Simulation summary

InGa3N4 in P3m1, Si on Ga's site, site 1b at 1/3 2/3 0.74 by r²SCAN with HSE06 band edges => E(+1/0) - E_VBM 1.84 eV, donor ionization energy (+1/0) 0.02 eV
AlAs3In2 in I-4m2, C-on-As substitution (C_As), 4f site at (0, 0.5, 0.57) by r²SCAN+rVV10 with HSE06 band edges => acceptor ionization energy (0/-1) 0.03 eV, E_CBM - E(0/-1) 1.09 eV
4H-GaSe, N-on-Se substitution (N_Se), 2b site (1/3, 2/3, 0.61), under the growth conditions most favorable for the defect by r²SCAN+rVV10 with HSE06 band edges => defect formation energy at mid-gap 1.51 eV
KNd(SO4)2·H2O in P21/c, O vacancy by HSE06 (remark: 4f levels left out) => E(0/-2) - E_VBM 5.63 eV, E_CBM - E(0/-2) 1.90 eV
monoclinic HfO2 in P21/c, Ti on Hf's site next to a vacancy of Hf by HSE06 (remark: the host may rearrange around Ti_Hf–v_Hf(-1); Ti_Hf–v_Hf can rearrange into a lower defect; the host may rearrange around v_Hf(-1)) => pairing energy ((Ti_Hf–V_Hf)^{-1} formed from Ti_Hf^{0} + V_Hf^{-1}, isolated defects minus complex) 0.49 eV
EuNi2P4 in Fddd, (001) surface, ending in half a plane of Eu over 2 P by r²SCAN => surface energy γ̄ (mean of top and bottom surfaces) 0.92 J m⁻², directionally averaged mean tensile surface stress f -1.4 N/m
AlWO4 in C2/m, F on O's site, site 8j at 0.15 0.25 0.3 by r²SCAN with HSE06 band edges (remark: further charges may be stable) => E(+1/0) - E_VBM 1.59 eV, donor ionization energy (+1/0) 0.75 eV
O2SSeSr2Zn2 in P3m1, N-on-O substitution (N_O), 1c (2/3, 1/3, 0.43), at the chemical potentials most favorable to the defect by r²SCAN with HSE06 band edges => defect formation energy at mid-gap 3.01 eV
MgO6Sr2U in P21/c, Sr monovacancy (V_Sr), defect formation energy minimized over growth conditions by r²SCAN with HSE06 band edges => defect formation energy at mid-gap 2.14 eV
BaMn3(P2O7)2 in P21/c, (10-1) surface, ending in half a plane of O over Mn, half a plane of O, half a plane of O, P, half a plane of O and O, from the bulk band edges by r²SCAN+U => electron affinity χ 1.80 eV
Ba3S4Sr(111) surface in P4/mmm, top layer BaS, then BaS and SrS, from the bulk band edges by r²SCAN+rVV10 => ionisation energy 4.63 eV
Au3Sb4Y3(211) surface in I-43d, top layer Sb, then Y by r²SCAN => work function 4.03 eV